First-principles data

When intragranular diffusion of Ge in bulk Ru is calculated with r²SCAN (remark: this method missed its lab check), the energy of the substitutional Ge above the most stable state of Ge there is 0.00 eV and the energy of the pair of substitutional Ge and a vacancy on Ru sites above the most stable state of Ge there is 2.39 eV.